Simulation summary

r2SCAN+DMFT on the frontier bands at 600 K, paramagnetic predicts that α-Sr2CrO4 [I4/mmm, no. 139] (bands: r2scan, kelvin: 600) has a single-axis long-lived local moment of the paramagnetic phase with the frontier bands treated in DMFT of 2 μB.

r2SCAN+DMFT on the frontier bands at 600 K, paramagnetic predicts that LiNiO2 [C2/m] (bands: r2scan, kelvin: 600) has a single-axis long-lived local moment of the paramagnetic phase with the frontier bands treated in DMFT of 1 μB.